1. Zn3CoF8 (space group C2/m): MACE-MPA-0 (machine-learned potential) elastic Debye temperature 418.3 K
2. ZnTe (space group P-3m1): PBEsol+D3(BJ) calculated widest gap near the Fermi level 0.968 eV, calculated gap between filled and empty levels 0.968 eV [experiment: ZnTe (sphalerite, F-43m): band gap 2.2 eV]
3. NbAu2 (space group Cmcm), (001) surface, 12.0 Å film: PBEsol density of states within about 0.2 eV of the Fermi level 0.555 states/eV per atom
4. C1 Ge9 (space group R3m), aluminum dopant on a germanium site (AlGe) (site 8 of 9), 1 in 36: GFN1-xTB (tight binding) density of states within about 0.4 eV of the Fermi level 0.135 states/eV per atom
5. As1 O16 P3 Sc2 V2 (space group Cm): HSE06 calculated band gap 3.37 eV
6. Nb2WMo6 (space group C2/m), (001) surface, 9.8 Å film: r2SCAN+SOC work function 3.65 eV
7. Cr2 N1 Rh1 (space group P-6m2): r²SCAN density of states within about 0.4 eV of the Fermi level 0.848 states/eV per atom
8. C1 Hf2 Zn1 (11-20) surface (space group R-3m), 9.7 Å film: r²SCAN density of states within about 0.2 eV of the Fermi level 0.601 states/eV per atom
9. CoNi3Cu6 (space group C2): EAM (force field) transverse speed of sound in a polycrystal 2.706 km/s, elastic Debye temperature 398.3 K
10. Pd2AsTe (space group P21/c), (010) surface, 12.9 Å film: HSE06 (remark: doubtful: it includes the strain energy of another functional's geometry) surface energy 0.71 J/m²
11. C1 Si1 V3 (110) surface (space group Cmcm), 8.6 Å film: r²SCAN mean distance to the nearest neighbour 2.054 Å, distance between the film's outermost nuclei 7.814 Å, shortest distance between two atoms 1.909 Å
12. Co1 Ni3 Pt1 (110) surface (space group I4mm), 5.5 Å film: PBEsol mean distance to the nearest neighbour 2.408 Å, distance between the film's outermost nuclei 3.821 Å, shortest distance between two atoms 2.348 Å
13. Mo6 Ta2 W1 (100) surface (space group C2/m), 12.2 Å film: HSE06 (remark: doubtful: it includes the strain energy of another functional's geometry) surface energy 3.45 J/m²
14. Hf2 Ir9 Zr1 (space group P4/mmm), tantalum dopant on a hafnium site (TaHf), 1 in 4: PET-OMat-S (machine-learned potential) substitution energy 0.35 eV
15. In2 O5 Sn1 (001) surface (space group Cmcm), 10.5 Å film: r2SCAN+rVV10 electron affinity 5.37 eV
16. MgPd4As2 (space group P1), neutral Mg vacancy (12-fold site), 28-atom cell, from the pure elements: r²SCAN (remark: doubtful: it includes the strain energy of another functional's geometry) defect formation energy 1.65 eV
17. Fe1 Si1 Ta1 (100) surface (space group Pnma), 6.1 Å film: PBEsol+SOC (remark: doubtful: the result may owe much to the strain of another method's geometry) net moment 0.28 μB per atom
18. ordered Sn0.25Si0.75 (space group Cm), neutral antisite silicon on the tin sublattice (SiSn), 40-atom cell, Sn-rich: r²SCAN defect formation energy -0.65 eV
19. Pt3GaO8 (space group R-3m), neutral Ga interstitial, 24-atom cell, from the pure elements: MACE-MPA-0 (machine-learned potential) (remark: doubtful: it includes the strain energy of another functional's geometry) defect formation energy -1.60 eV
20. As2 B2 Ga1 N1 (space group P3m1), neutral antisite boron on the gallium sublattice (BGa), 54-atom cell, from the pure elements: PET-OMAD-S (machine-learned potential) defect formation energy 1.52 eV
21. PdTeI (space group P42/mmc), (001) surface, 11.2 Å film: LDA (remark: doubtful) work function 5.62 eV
22. Ca1 Pd5 Si2 Y1 (space group P4/mmm), neutral palladium vacancy (VPd) (12-fold site), 36-atom cell, from the pure elements: PET-OMAD-S (machine-learned potential) defect formation energy 1.76 eV
23. Ti2AgAu3Ga2 (space group P4mm): MACE-MPA-0 (machine-learned potential) bulk modulus 100 GPa
24. Co1 Hf1 Mo1 Ti1 (110) surface (space group F-43m), 8.8 Å film: r²SCAN mean distance to the nearest neighbour 2.579 Å, distance between the film's outermost nuclei 6.736 Å, shortest distance between two atoms 2.466 Å